Simulation summary

Calculations on Nb₂Cr₃ in No. 139 with r²SCAN yield a N(E) within ~0.2 eV of EF of 0.688 states/eV per atom.
With WC, we obtain for Ti₂Ag in No. 139 (+1.5% uniaxial strain along [100]) a volume per atom of 17 Å³ per atom.